First-principles data

compound, symmetry, theory, remark, formation energy [eV per atom]
RhSeI, P21/m, r²SCAN+D3(BJ), -, -0.54
B3 C1 Co2 La2, P1, DFT-r2SCAN, -, -0.25
BaIrO2, Cmcm, mBEEF, doubtful: it includes the strain energy of another functional's geometry, -1.70
Ir1 Lu6 O12, R-3, DFT-PBEsol, -, -3.02
Nb1 O5 V1, P4/nmm, DFT-HSE06, -, -2.64
Hf1 Se4 Te1, P2/m, HSE06+D3(BJ), doubtful: it includes the strain energy of another functional's geometry, -0.73
Al4 Ni1 Rh2, R-3m, DFT-r2SCAN, -, -0.87
Ge3 Si3 V1 W2, I4mm, DFT-HSE06, doubtful: it includes the strain energy of another functional's geometry, -0.18